Simulation summary

Q: What does r2SCAN give for BaNd2O5Zn in I4/mcm?
A: The theoretical density is 7.16 g cm⁻³ and the energy relative to the most stable decomposition products is -24 meV atom⁻¹.

Task: estimate the r2SCAN result for Ir7Tc in Fm-3m.
Answer: theoretical density 21.14 g cm⁻³, energy relative to the most stable decomposition products 38 meV atom⁻¹, E_coh 7.09 eV per atom and N(E_F) 0.91 per eV per atom

Q: What does r2SCAN give for CuTa in P4/nmm?
A: The theoretical density is 13.53 g cm⁻³, the E_coh is 5.85 eV per atom and the N(E_F) is 0.546 per eV per atom.

Q: What does r2SCAN give for H3La2O9Sb3 in Pnma?
A: The theoretical density is 5.61 g cm⁻³, the energy relative to the most stable decomposition products is 338 meV atom⁻¹ and the E_coh is 4.55 eV per atom.

Q: What does r2SCAN+rVV10 give for SSc4Te5 in C2/m?
A: The theoretical density is 5.11 g cm⁻³, the energy relative to the most stable decomposition products is 108 meV atom⁻¹, the E_coh is 4.71 eV per atom and the N(E_F) is 0.19 per eV per atom.

Task: estimate the r2SCAN+rVV10 result for Ag2S3Si in P2_1/c.
Answer: theoretical density 4.49 g cm⁻³, energy relative to the most stable decomposition products 7 meV atom⁻¹ and E_coh 3.85 eV per atom
In the lab, it shows a density of 4.3988 g/cm³ (monoclinic, calculated from X-ray cell).

Q: What does r2SCAN give for Sc3NiAl3Si2 in P-62m?
A: The theoretical density is 3.71 g cm⁻³, the energy relative to the most stable decomposition products is -44 meV atom⁻¹, the E_coh is 4.86 eV per atom and the N(E_F) is 0.40 per eV per atom.

Q: What does r2SCAN+rVV10 give for As2CuIn3Se2 in P-4m2?
A: The theoretical density is 5.68 g cm⁻³, the energy relative to the most stable decomposition products is 8 meV atom⁻¹, the E_coh is 3.39 eV per atom and the N(E_F) is 0.00 per eV per atom.